{"formula": "Ta3Ru", "sg": "P4/mmm", "xc": "r2SCAN+SOC", "N(E) within ~0.2 eV of E_F [states/eV per atom]": 0.381, "mean Fermi speed [10⁵ m/s]": 5.969}
{"formula": "CaAl2SiGeO8", "sg": "P3", "xc": "r2SCAN+D3(BJ)-ATM", "highest Γ-point phonon frequency of the simulation cell [1/cm]": 1141, "energy relative to the composition-weighted average of CaAl2Si2O8 and CaAl2Ge2O8 in their P-3 forms [meV/atom]": 5.112}
{"formula": "YC6", "sg": "R-3m", "xc": "DFT-HSE06", "N(E) within ~0.2 eV of E_F [states/eV per atom]": 0.181}
{"formula": "WVMo2S8", "sg": "P-6m2", "case": "fixed WHfMo2S8 cell", "xc": "rVV10", "remark": "without LO-TO splitting", "highest-frequency Γ mode without LO–TO splitting [1/cm]": 424}
{"formula": "YInCu", "sg": "I4mm", "xc": "PET-OMAD-S (machine-learned potential)", "Voigt–Reuss–Hill shear modulus [GPa]": 34.50, "VRH Young's modulus [GPa]": 88.77, "elastic stiffness c11 [GPa]": 95.80, "elastic stiffness c12 [GPa]": 50.43, "elastic stiffness c13 [GPa]": 53.94, "elastic stiffness c33 [GPa]": 119.8}
{"formula": "BaSrCuO2Se", "sg": "I4/mmm", "case": "biaxial ε_∥ = +0.5%, (001) plane", "xc": "MS0", "N(E) within ~0.4 eV of E_F [states/eV per atom]": 0.287}
{"formula": "Ag2Si", "sg": "P4/nmm", "xc": "DFT (LDA)", "N(E) within ~0.2 eV of E_F [states/eV per atom]": 0.385}
{"formula": "HfZrTiS6", "sg": "Cm", "xc": "rVV10", "theoretical band-gap energy [eV]": 0.41}
{"formula": "LuSH", "sg": "P63/mmc", "xc": "DFT-HSE06", "ΔE_f [eV/atom]": -1.63}
{"formula": "HfNi2Si2", "sg": "I4/mmm", "xc": "DFT (LDA)", "mean atomic volume [Å3/atom]": 13.0}
{"formula": "CsInS2", "sg": "R-3m", "xc": "DFT-r2SCAN", "mean atomic volume [Å3/atom]": 27.1}
{"formula": "Hg4Se3Te", "sg": "R3m", "case": "+2.4% biaxial strain in (11-20), no Poisson relaxation", "xc": "DFT-PBEsol", "remark": "without LO-TO splitting", "highest-frequency Γ mode without LO–TO splitting [1/cm]": 158}